| compound | space group | theory | formation energy per atom [eV per atom] |
|---|---|---|---|
| tetragonal AlLa2SrC | P4/mmm | MACE-MPA-0 (machine-learned potential) | -0.08 |